4H-silicon carbide, O_i–Ti_Si center, polytype: 4H, site: Si (k), charge: -1, electron spin: 1/2, symmetry: ~Cs / hybrid DFT (HSE06) (remark: this charge is never the stable one; sensitive to the k-mesh) / total spin population on the C atoms: 0.17 electrons / total spin population on the O atoms: 0.01 electrons / total spin population on the Si atoms: 0.35 electrons / total spin population on the Ti atoms: 0.47 electrons
monoclinic HfO2 [P21/c], C on O's site next to Mg on Hf's site, charge +1, spin 1/2, on the O site with 3 Hf at a mean 2.08 Å, about C1 symmetry / r2SCAN on HSE06 geometries / total spin population on the C atoms: 0.59 electrons / total spin population on the Hf atoms: 0.07 electrons / total spin population on the Mg atoms: 0.05 electrons / total spin population on the O atoms: 0.29 electrons
diamond (carbon), Nb_C defect, charge state -1, S = 1, approximately T_d symmetry / r2SCAN on HSE06 geometries / total spin population on the C atoms: 0.80 electrons / total spin population on the Nb atoms: 1.20 electrons